Relaxed structures from a DFT study of interstitial B at the 30° Shockley partial in Ge (Fd-3m)

They can include metastable forms and reference structures, such as a clean host or a free molecule. Learned potentials proposed many of the starting structures, and made any amorphous part.

The defect in the dipole's cell (BGe576, charge +3), relaxed in r2SCAN:
577
Lattice="21.4749 -19.7064 0.976 20.3655 19.7064 -0.8394 0 0 16.0607" pbc="T T T"
Ge 12.511 9.426 -0.337
Ge 28.777 10.239 -0.279
Ge 17.218 6.147 -0.164
Ge 26.495 6.96 -0.19
Ge 19.521 9.418 -0.153
Ge 26.472 9.412 -0.201
Ge 14.848 10.238 -0.217
Ge 21.841 10.233 -0.151
Ge 14.875 12.71 -0.194
Ge 21.943 2.862 -0.051
Ge 17.274 3.687 -0.093
Ge 24.247 3.684 -0.079
Ge 24.187 6.141 -0.138
Ge 19.54 6.958 -0.137
Ge 21.851 12.694 -0.119
Ge 17.213 13.519 -0.127
Ge 24.165 13.513 -0.15
Ge 24.205 15.972 -0.078
Ge 17.273 15.982 -0.044
Ge 19.612 16.807 -0.024
Ge 19.754 -0.414 0.092
Ge 15.196 0.406 0.076
Ge 22.059 0.404 0.073
Ge 19.893 -2.872 0.198
Ge 12.931 -0.428 0.156
Ge 12.969 -2.9 0.288
Ge 26.905 -2.856 0.275
Ge 29.33 -6.946 0.428
Ge 10.748 -6.303 0.46
Ge 31.66 -6.092 0.526
Ge 10.739 -3.895 0.458
Ge 31.665 -3.6 0.465
Ge 8.413 -7.031 0.583
Ge 6.141 -2.894 0.696
Ge 34.001 -2.766 0.872
Ge 6.207 -0.408 0.871
Ge 3.949 0.431 0.976
Ge 41.273 -0.426 1.124
Ge 38.977 0.42 1.188
Ge 4.236 2.889 1.208
Ge 34.048 -0.277 1.325
Ge 6.603 3.691 1.282
Ge 6.65 6.159 1.373
Ge 34.523 3.733 1.478
Ge 34.57 6.18 1.535
Ge 8.998 6.944 1.583
Ge 11.345 10.273 1.643
Ge 32.266 2.772 1.663
Ge 13.708 6.139 1.746
Ge 29.97 6.983 1.677
Ge 29.952 9.43 1.699
Ge 9.598 -0.652 1.791
Ge 11.432 2.813 1.754
Ge 13.752 3.673 1.833
Ge 27.669 6.151 1.805
Ge 16.035 6.96 1.827
Ge 16.024 9.426 1.804
Ge 18.353 10.236 1.85
Ge 25.31 10.226 1.813
Ge 25.312 12.678 1.839
Ge 18.454 2.864 1.938
Ge 25.424 2.867 1.927
Ge 20.767 3.68 1.942
Ge 27.719 3.697 1.853
Ge 20.708 6.139 1.88
Ge 23.021 6.954 1.868
Ge 22.999 9.411 1.854
Ge 18.372 12.699 1.882
Ge 20.697 13.516 1.896
Ge 30.378 -0.257 1.994
Ge 25.583 0.411 2.03
Ge 20.752 15.977 1.976
Ge 23.073 16.807 1.951
Ge 16.285 -0.419 2.136
Ge 23.273 -0.416 2.069
Ge 11.746 0.386 2.136
Ge 18.587 0.407 2.094
B 32.287 0.688 2.072
Ge 18.765 -16.813 2.196
Ge 21.089 -15.983 2.177
Ge 21.072 -3.688 2.215
Ge 16.422 -2.876 2.229
Ge 23.388 -2.872 2.219
Ge 21.145 -13.521 2.257
Ge 16.516 -12.706 2.31
Ge 23.472 -12.701 2.271
Ge 16.522 -10.249 2.338
Ge 23.493 -10.235 2.305
Ge 18.836 -9.426 2.3
Ge 18.815 -6.967 2.286
Ge 25.82 -6.945 2.329
Ge 21.13 -6.148 2.276
Ge 14.127 -3.71 2.294
Ge 28.128 -3.632 2.321
Ge 25.823 -9.416 2.35
Ge 14.174 -6.166 2.35
Ge 28.154 -6.112 2.407
Ge 9.581 -3.008 2.431
Ge 30.453 -2.734 2.388
Ge 30.493 -10.275 2.513
Ge 11.899 -9.464 2.457
Ge 11.882 -7.023 2.48
Ge 32.838 -6.946 2.569
Ge 7.254 -6.22 2.605
Ge 7.276 -3.779 2.65
Ge 35.181 -6.15 2.771
Ge 35.219 -3.674 2.841
Ge 7.578 0.379 2.799
Ge 37.589 -2.896 2.946
Ge 2.833 -0.426 2.974
Ge 0.548 0.419 3.037
Ge 37.831 -0.435 3.186
Ge 35.551 0.447 3.199
Ge 7.801 2.827 3.273
Ge 35.693 2.921 3.441
Ge 31.112 3.792 3.605
Ge 10.175 6.084 3.626
Ge 33.437 7.002 3.563
Ge 10.172 3.588 3.687
Ge 31.121 6.225 3.686
Ge 12.509 6.941 3.726
Ge 12.512 9.426 3.678
Ge 28.789 10.233 3.726
Ge 26.502 6.966 3.817
Ge 26.476 9.419 3.81
Ge 14.846 10.247 3.796
Ge 14.867 12.723 3.82
Ge 29.005 0.437 3.933
Ge 14.945 2.856 3.884
Ge 28.861 2.896 3.878
Ge 17.268 3.68 3.923
Ge 24.251 3.683 3.928
Ge 17.212 6.142 3.851
Ge 24.194 6.141 3.873
Ge 19.535 6.955 3.878
Ge 19.52 9.417 3.86
Ge 21.84 10.234 3.863
Ge 21.857 12.695 3.892
Ge 17.21 13.516 3.89
Ge 24.175 13.514 3.862
Ge 24.226 15.975 3.931
Ge 21.947 2.863 3.958
Ge 17.266 15.978 3.976
Ge 19.601 16.807 3.994
Ge 19.795 -0.413 4.089
Ge 26.717 -0.414 4.074
Ge 15.073 0.402 4.123
Ge 22.096 0.406 4.065
Ge 22.224 -16.815 4.178
Ge 17.644 -15.975 4.228
Ge 24.562 -15.985 4.197
Ge 17.595 -3.695 4.236
Ge 24.57 -3.689 4.249
Ge 19.899 -2.871 4.209
Ge 12.764 -0.454 4.232
Ge 32.476 0.701 4.159
Ge 17.674 -13.518 4.301
Ge 24.625 -13.522 4.283
Ge 19.991 -12.7 4.272
Ge 26.963 -12.711 4.345
Ge 20 -10.239 4.305
Ge 22.321 -9.424 4.308
Ge 15.346 -6.975 4.345
Ge 22.301 -6.962 4.292
Ge 17.653 -6.152 4.294
Ge 24.625 -6.149 4.32
Ge 12.97 -2.902 4.31
Ge 26.891 -2.863 4.286
Ge 13.069 -10.269 4.433
Ge 26.99 -10.239 4.372
Ge 15.369 -9.428 4.355
Ge 29.335 -6.942 4.443
Ge 29.328 -9.428 4.492
Ge 10.7 -6.173 4.482
Ge 31.671 -6.095 4.541
Ge 10.681 -3.71 4.489
Ge 31.666 -3.596 4.467
Ge 8.407 -7.024 4.595
Ge 6.184 -2.925 4.701
Ge 6.402 -0.457 4.819
Ge 34.056 -2.905 4.878
Ge 4.098 0.41 4.939
Ge 41.223 -0.426 5.16
Ge 38.934 0.421 5.236
Ge 4.258 2.879 5.211
Ge 34.477 -0.477 5.274
Ge 6.618 3.683 5.277
Ge 6.659 6.154 5.377
Ge 34.617 3.785 5.489
Ge 32.303 3.02 5.615
Ge 34.594 6.225 5.556
Ge 9.004 6.943 5.592
Ge 29.956 6.995 5.715
Ge 29.948 9.44 5.722
Ge 11.346 10.272 5.657
Ge 11.401 2.796 5.784
Ge 13.697 6.127 5.766
Ge 27.656 6.162 5.825
Ge 16.028 6.953 5.841
Ge 16.021 9.421 5.815
Ge 25.309 10.224 5.828
Ge 18.459 2.865 5.949
Ge 25.404 2.868 5.948
Ge 13.735 3.654 5.853
Ge 27.69 3.71 5.876
Ge 20.71 6.14 5.892
Ge 23.023 6.954 5.878
Ge 22.997 9.411 5.867
Ge 18.353 10.23 5.864
Ge 18.376 12.694 5.894
Ge 25.306 12.675 5.86
Ge 20.702 13.515 5.907
Ge 30.158 -0.395 5.986
Ge 20.771 3.681 5.953
Ge 20.76 15.976 5.983
Ge 23.084 16.808 5.955
Ge 16.323 -0.42 6.101
Ge 23.241 -0.417 6.098
Ge 18.615 0.409 6.075
Ge 25.539 0.412 6.066
Ge 18.758 -16.815 6.223
Ge 21.083 -15.983 6.198
Ge 21.069 -3.688 6.23
Ge 16.427 -2.877 6.235
Ge 23.382 -2.873 6.235
Ge 21.139 -13.522 6.276
Ge 16.54 -12.682 6.326
Ge 23.465 -12.702 6.289
Ge 23.486 -10.238 6.321
Ge 18.843 -9.418 6.318
Ge 18.816 -6.961 6.306
Ge 25.807 -6.958 6.345
Ge 21.13 -6.147 6.293
Ge 14.133 -3.714 6.313
Ge 28.092 -3.667 6.338
Ge 11.575 0.36 6.257
Ge 16.531 -10.231 6.355
Ge 11.898 -9.467 6.443
Ge 25.817 -9.425 6.367
Ge 11.886 -7.028 6.441
Ge 14.18 -6.169 6.357
Ge 28.14 -6.139 6.423
Ge 30.433 -2.83 6.421
Ge 30.494 -10.276 6.527
Ge 32.837 -6.947 6.593
Ge 7.246 -6.225 6.625
Ge 9.548 -2.997 6.579
Ge 7.254 -3.786 6.7
Ge 32.411 0.612 6.661
Ge 35.184 -6.165 6.807
Ge 35.231 -3.694 6.914
Ge 2.896 -0.423 6.93
Ge 7.39 0.417 6.922
Ge 37.594 -2.897 6.974
Ge 0.606 0.418 7.006
Ge 37.797 -0.434 7.243
Ge 9.528 -0.645 7.253
Ge 7.765 2.849 7.307
Ge 35.517 0.46 7.399
Ge 35.675 2.932 7.493
Ge 10.165 6.088 7.645
Ge 33.437 7.018 7.589
Ge 10.153 3.594 7.709
Ge 31.107 3.742 7.726
Ge 31.131 6.2 7.698
Ge 12.503 6.94 7.743
Ge 12.512 9.424 7.694
Ge 28.774 10.243 7.738
Ge 26.489 6.965 7.838
Ge 26.469 9.416 7.826
Ge 14.851 10.234 7.814
Ge 14.88 12.704 7.841
Ge 14.96 2.855 7.896
Ge 28.834 2.888 7.883
Ge 17.275 3.688 7.936
Ge 24.239 3.685 7.949
Ge 17.218 6.149 7.866
Ge 24.184 6.142 7.89
Ge 19.541 6.958 7.893
Ge 19.521 9.419 7.877
Ge 21.841 10.233 7.879
Ge 21.85 12.694 7.911
Ge 17.219 13.511 7.904
Ge 24.165 13.513 7.88
Ge 28.982 0.436 8.008
Ge 21.936 2.862 7.976
Ge 17.285 15.972 7.993
Ge 24.204 15.972 7.952
Ge 19.622 16.806 8.006
Ge 19.753 -0.414 8.115
Ge 26.699 -0.423 8.087
Ge 15.199 0.406 8.106
Ge 22.056 0.404 8.089
Ge 22.238 -16.816 8.186
Ge 24.575 -15.989 8.201
Ge 19.893 -2.871 8.226
Ge 12.932 -0.428 8.185
Ge 17.635 -15.976 8.254
Ge 17.671 -13.516 8.324
Ge 24.631 -13.525 8.291
Ge 19.989 -12.702 8.292
Ge 20 -10.241 8.322
Ge 22.319 -9.426 8.325
Ge 22.3 -6.965 8.308
Ge 24.622 -6.154 8.336
Ge 17.644 -6.148 8.311
Ge 17.587 -3.69 8.253
Ge 24.561 -3.693 8.265
Ge 12.97 -2.9 8.318
Ge 26.881 -2.873 8.309
Ge 26.97 -12.721 8.355
Ge 26.99 -10.248 8.385
Ge 15.366 -9.426 8.373
Ge 15.336 -6.973 8.364
Ge 13.053 -10.24 8.451
Ge 29.327 -9.434 8.507
Ge 29.329 -6.949 8.462
Ge 10.748 -6.302 8.488
Ge 10.739 -3.894 8.487
Ge 31.671 -3.603 8.515
Ge 8.411 -7.028 8.605
Ge 31.666 -6.098 8.563
Ge 6.14 -2.895 8.726
Ge 34.041 -2.841 8.914
Ge 6.202 -0.409 8.902
Ge 3.942 0.43 9.007
Ge 41.307 -0.429 9.148
Ge 39.026 0.418 9.224
Ge 4.235 2.888 9.239
Ge 6.602 3.69 9.312
Ge 34.277 -0.396 9.388
Ge 6.649 6.158 9.404
Ge 34.566 3.774 9.536
Ge 34.589 6.213 9.577
Ge 8.998 6.942 9.613
Ge 32.264 2.992 9.738
Ge 29.948 7.02 9.715
Ge 29.942 9.459 9.724
Ge 11.346 10.268 9.674
Ge 9.596 -0.652 9.822
Ge 11.432 2.813 9.784
Ge 13.708 6.139 9.777
Ge 27.657 6.162 9.836
Ge 16.024 9.427 9.838
Ge 25.31 10.228 9.844
Ge 13.752 3.672 9.863
Ge 27.696 3.708 9.904
Ge 20.708 6.139 9.911
Ge 16.036 6.961 9.859
Ge 23.022 6.954 9.9
Ge 22.999 9.412 9.884
Ge 18.354 10.235 9.882
Ge 18.373 12.698 9.918
Ge 25.311 12.68 9.869
Ge 20.698 13.516 9.928
Ge 18.454 2.865 9.968
Ge 25.404 2.869 9.961
Ge 20.767 3.679 9.974
Ge 20.753 15.977 10.011
Ge 23.074 16.806 9.983
Ge 23.234 -0.418 10.103
Ge 30.089 -0.401 10.055
Ge 18.594 0.408 10.124
Ge 25.525 0.413 10.078
Ge 18.776 -16.815 10.236
Ge 21.095 -15.985 10.208
Ge 21.067 -3.689 10.245
Ge 16.291 -0.417 10.166
Ge 11.746 0.385 10.166
Ge 21.146 -13.524 10.29
Ge 16.532 -12.685 10.346
Ge 23.471 -12.708 10.302
Ge 23.486 -10.244 10.336
Ge 18.842 -9.419 10.332
Ge 18.816 -6.962 10.317
Ge 21.129 -6.148 10.307
Ge 14.129 -3.708 10.324
Ge 16.424 -2.875 10.259
Ge 23.38 -2.874 10.252
Ge 16.53 -10.233 10.37
Ge 25.814 -9.433 10.381
Ge 25.8 -6.968 10.36
Ge 14.175 -6.163 10.381
Ge 28.128 -6.149 10.441
Ge 28.081 -3.684 10.358
Ge 30.401 -2.826 10.439
Ge 32.245 0.635 10.382
Ge 30.493 -10.278 10.545
Ge 11.898 -9.457 10.49
Ge 11.882 -7.018 10.509
Ge 9.58 -3.009 10.461
Ge 32.843 -6.953 10.606
Ge 7.256 -6.224 10.635
Ge 7.276 -3.782 10.681
Ge 35.19 -6.166 10.812
Ge 7.574 0.378 10.83
Ge 35.241 -3.7 10.906
Ge 37.608 -2.899 10.979
Ge 2.831 -0.426 11.011
Ge 0.546 0.417 11.081
Ge 37.902 -0.444 11.214
Ge 35.651 0.404 11.313
Ge 7.8 2.826 11.304
Ge 35.705 2.887 11.486
Ge 33.432 7.014 11.603
Ge 10.171 3.587 11.718
Ge 31.096 3.884 11.711
Ge 10.174 6.084 11.657
Ge 31.096 6.29 11.722
Ge 12.513 9.424 11.711
Ge 12.509 6.94 11.757
Ge 26.475 9.423 11.842
Ge 14.847 10.246 11.834
Ge 28.789 10.233 11.767
Ge 14.946 2.856 11.915
Ge 28.867 2.891 11.896
Ge 17.213 6.142 11.883
Ge 24.194 6.142 11.907
Ge 19.536 6.955 11.91
Ge 26.5 6.972 11.855
Ge 19.521 9.417 11.893
Ge 21.841 10.233 11.895
Ge 14.867 12.722 11.866
Ge 21.857 12.695 11.925
Ge 17.209 13.518 11.927
Ge 24.176 13.513 11.894
Ge 28.907 0.421 12.035
Ge 21.944 2.864 11.993
Ge 17.269 3.679 11.955
Ge 24.246 3.685 11.968
Ge 17.266 15.98 12.018
Ge 24.226 15.974 11.964
Ge 19.601 16.808 12.03
Ge 19.794 -0.412 12.129
Ge 26.643 -0.415 12.119
Ge 22.094 0.407 12.113
Ge 22.226 -16.816 12.213
Ge 24.563 -15.987 12.229
Ge 19.9 -2.87 12.243
Ge 15.076 0.402 12.154
Ge 17.639 -15.978 12.261
Ge 17.678 -13.519 12.334
Ge 24.625 -13.524 12.315
Ge 19.993 -12.701 12.304
Ge 20 -10.24 12.337
Ge 22.319 -9.426 12.339
Ge 22.297 -6.965 12.324
Ge 17.655 -6.149 12.326
Ge 17.595 -3.693 12.268
Ge 24.561 -3.694 12.282
Ge 12.971 -2.902 12.341
Ge 26.876 -2.865 12.324
Ge 12.766 -0.453 12.263
Ge 26.963 -12.713 12.377
Ge 26.989 -10.242 12.403
Ge 15.371 -9.421 12.387
Ge 15.348 -6.969 12.377
Ge 24.619 -6.154 12.352
Ge 13.071 -10.26 12.465
Ge 29.327 -9.431 12.523
Ge 29.335 -6.948 12.474
Ge 10.701 -6.172 12.514
Ge 10.681 -3.709 12.519
Ge 31.685 -3.602 12.51
Ge 8.408 -7.023 12.63
Ge 31.672 -6.095 12.571
Ge 6.185 -2.929 12.733
Ge 34.072 -2.854 12.904
Ge 6.4 -0.459 12.852
Ge 32.313 0.633 12.946
Ge 4.096 0.408 12.976
Ge 41.219 -0.427 13.211
Ge 4.258 2.878 13.244
Ge 34.448 -0.424 13.28
Ge 38.928 0.415 13.296
Ge 6.617 3.682 13.309
Ge 6.659 6.154 13.409
Ge 34.587 3.776 13.509
Ge 32.294 2.983 13.61
Ge 34.597 6.212 13.582
Ge 9.003 6.943 13.624
Ge 11.345 10.274 13.688
Ge 11.401 2.795 13.814
Ge 13.697 6.127 13.797
Ge 29.96 6.999 13.778
Ge 16.022 9.42 13.849
Ge 29.948 9.441 13.769
Ge 13.734 3.654 13.884
Ge 27.702 3.709 13.898
Ge 20.711 6.139 13.924
Ge 27.66 6.161 13.856
Ge 16.028 6.952 13.874
Ge 23.024 6.954 13.913
Ge 22.998 9.41 13.899
Ge 18.353 10.231 13.897
Ge 25.31 10.223 13.862
Ge 18.375 12.695 13.928
Ge 25.307 12.674 13.892
Ge 20.701 13.515 13.939
Ge 30.275 -0.364 13.957
Ge 18.459 2.865 13.983
Ge 25.413 2.868 13.981
Ge 20.771 3.681 13.989
Ge 20.759 15.976 14.017
Ge 23.083 16.808 13.989
Ge 16.323 -0.42 14.135
Ge 18.615 0.409 14.112
Ge 25.545 0.413 14.135
Ge 21.08 -15.984 14.23
Ge 23.246 -0.414 14.152
Ge 18.757 -16.817 14.256
Ge 21.139 -13.523 14.308
Ge 23.464 -12.702 14.321
Ge 18.844 -9.417 14.349
Ge 18.817 -6.96 14.338
Ge 21.131 -6.146 14.326
Ge 14.133 -3.713 14.345
Ge 21.071 -3.687 14.264
Ge 16.427 -2.877 14.267
Ge 23.384 -2.871 14.271
Ge 11.575 0.36 14.287
Ge 16.536 -12.682 14.352
Ge 16.532 -10.231 14.385
Ge 23.487 -10.237 14.352
Ge 25.817 -9.424 14.398
Ge 25.81 -6.956 14.374
Ge 14.18 -6.169 14.389
Ge 28.141 -6.132 14.45
Ge 28.107 -3.661 14.364
Ge 30.437 -2.801 14.433
Ge 11.898 -9.464 14.477
Ge 11.886 -7.026 14.474
Ge 30.494 -10.277 14.559
Ge 32.836 -6.946 14.623
Ge 9.549 -2.999 14.61
Ge 7.248 -6.228 14.661
Ge 7.255 -3.789 14.733
Ge 35.174 -6.143 14.844
Ge 35.209 -3.666 14.947
Ge 37.574 -2.884 15.004
Ge 2.892 -0.423 14.969
Ge 7.393 0.417 14.952
Ge 0.6 0.418 15.051
Ge 9.53 -0.646 15.282
Ge 37.71 -0.417 15.286
Ge 7.766 2.849 15.337
Ge 35.399 0.445 15.401
Ge 35.66 2.906 15.501
Ge 33.435 7.011 15.609
Ge 10.154 3.595 15.74
Ge 31.178 3.666 15.714
Ge 10.166 6.089 15.676
Ge 31.155 6.135 15.735
Ge 12.503 6.941 15.774
Ge 14.959 2.855 15.927
Ge 28.878 2.896 15.889
Ge 29.135 0.458 16.003
Ge 26.816 -0.404 16.115
Ge 22.236 -16.816 16.219
Ge 24.573 -15.988 16.233
Ge 17.614 -15.982 16.277
Ge 17.666 -13.523 16.349
Ge 24.631 -13.525 16.322
Ge 19.984 -12.702 16.322
Ge 22.307 -6.96 16.339
Ge 17.643 -6.15 16.343
Ge 17.587 -3.691 16.285
Ge 24.579 -3.681 16.296
Ge 26.969 -12.719 16.386
Ge 20.001 -10.241 16.353
Ge 26.991 -10.246 16.416
Ge 15.364 -9.43 16.402
Ge 22.321 -9.422 16.356
Ge 15.336 -6.977 16.395
Ge 24.632 -6.143 16.366
Ge 13.053 -10.248 16.48
Ge 29.326 -9.43 16.537
